First-principles data

Crystal & Space group & Functional & Remark & Result \\
\hline
Al$_6$NbZr & C2/m & SevenNet-l3i5 (machine-learned potential) & - & enthalpy of formation -0.5 eV/atom \\
ordered Mg$_{0.5}$Zn$_{0.5}$Se & I-42d & r2SCAN & - & mean phonon thermal conductivity κ$_{ph}$ at a temperature of 300 K 12.89 W/m·K; κ$_L$ perpendicular to c at 300 K 12.61 W/m·K; c-axis component of the lattice thermal conductivity tensor at 300 K 13.46 W/m·K; mean κ$_{lat}$ of the monoisotopic crystal at T = 300 K 13.52 W/m·K \\
NbMo & Pm-3m & LDA & without LO-TO splitting & maximum zone-center phonon frequency (no LO-TO splitting) 260 1/cm \\
NaBHfO$_4$ & I-4 & HSE06 & - & enthalpy of formation -2.7 eV/atom \\